First-principles data

C4H18B10N2 (space group C2/c) was studied in r²SCAN+rVV10, where its electrons per atom (filled shells, N 2p) equals 3.6 and its band centre from the valence band top (filled shells, N 2p) equals -6.78 eV.
Within r²SCAN+rVV10 shifted to the HSE06 gap, CeBa2Li2Se5 (space group C2/m) is found to have a refractive index at long wavelengths of 2.41, an electronic permittivity of 5.83, a refractive index at 589 nm of 2.81, a birefringence at long wavelengths of 0.203, a birefringence at 589 nm of 0.355 and an onset of direct absorption at 1 per μm of 2.11 eV.